Simulation summary

Q: What does harmonic transition-state theory on r²SCAN+rVV10//rev-vdW-DF2 give for N₂H₄* → NH₂NH* + H* on Ru(101̄5) already carrying 5.9 × 10¹⁴ C₂H₅/cm² (1.35 nm² surface supercell) (remark: the same calculation in rev-vdW-DF2 missed its lab check on clean surfaces' barriers; the layer rearranges into a lower form than its reference; the layer rearranges into a higher form than its reference, and a lower one may exist; the layer has a lower arrangement that the search missed; the barrier may be too high, as the path starts above the reactants' lowest state; the search may have missed a lower arrangement of the layer)?
A: The log₁₀(k_−1/s⁻¹), reverse step, per site with θ = 1 for each reacting adsorbate, T = 300 °C is 0.1.